Simulation summary

RbCuF3 in Pm-3m / DFT (PBEsol) / N(E) within ~0.4 eV of E_F 0.346 states/eV per atom